Q: What does r²SCAN give for BaCdGeS4 (I-4, #82)?
A: The E_form is -1.2 eV atom⁻¹.